First-principles data

r2SCAN+U+rVV10 gives CdCrF5 in Immm a density ρ of 4.39 g/cm³ and an energy above the lowest-energy combination of other phases of 53 meV per atom.
HSE06 hybrid DFT gives ZnHfN2 in I-42d, No. 122 a theoretical E_g of 3.24 eV.
r2SCAN meta-GGA predicts that Na2HfF6 in P-62m has a density ρ of 5.63 g/cm³, an energy above the lowest-energy combination of other phases of 19 meV per atom and a cohesive energy of 5.17 eV atom⁻¹.
HSE06 hybrid DFT gives RaCu2S2 in I4/mmm, No. 139 a theoretical minimum direct energy gap of 1.66 eV.
r2SCAN meta-GGA gives RbCuCrS4 in I-4, No. 82 a total magnetic moment per atom of 0.00 μB per atom.
r2SCAN meta-GGA predicts that Nb2CoB2H in P4/mbm, No. 127 has a bulk modulus B_0 of 260 GPa.
r2SCAN meta-GGA predicts that ScTaOs2 in P4/mmm has a density ρ of 15.52 g/cm³, a cohesive energy of 7.65 eV atom⁻¹ and a DOS(E_F) of 0.146 per eV per atom.
the RPA on formation and cohesion (on PBEsol's orbitals) predicts that Li3Ga2H8(BH4) in C2, No. 5 has an atomisation energy per atom within the random phase approximation (RPA) of 2.59 eV atom⁻¹ and a formation energy E_f at the RPA level of -0.18 eV atom⁻¹.